First-principles data

Formula; Symmetry; Method; Average volume per atom [Å³/atom]
ordered Hg0.5Zn0.5Te; No. 160; Stillinger-Weber (force field); 30.9